## trigonal GePd₆Si₂ (#143), Ge_Si (q = 0) (site 2 of 2), 27-atom cell, from the pure elements
MACE-MPA-0 (machine-learned potential) results
formation energy: 0.6 eV

## zinc-blende CdTe (F-43m), neutral Cd vacancy, 32-atom cell, Te-rich
PBE results
remark: doubtful
formation energy: 1.5 eV